## MoReS4 (Cm)
rev-vdW-DF2 results
density of states within about 0.2 eV of the Fermi energy: 0.463 states/eV per atom

## Hf2TiMoSi4 (Pmmm), at 8 GPa
PW91 results
density of states within about 0.2 eV of the Fermi energy: 0.601 states/eV per atom

## D022 titanium trialuminide
PBEsol results
density of states within about 0.2 eV of the Fermi energy: 0.431 states/eV per atom
average electron speed at the Fermi level: 4.635 10⁵ m/s
direction-averaged Drude plasma frequency: 4.242 eV
ħω_p,ab: 4.368 eV
intraband plasma energy for polarisation parallel to the c axis: 3.977 eV
mean ρ0 × λ over crystal directions: 14.43 10⁻¹⁶ Ω m²

## Sn4SiGe3 (P3m1), +3.6% shear strain between [0001] and [11-20]
LDA results
density of states within about 0.2 eV of the Fermi energy: 0.054 states/eV per atom